Calculations on chalcopyrite BCuSe2 with r2SCAN+rVV10 yield a theoretical bandgap of 1.66 eV.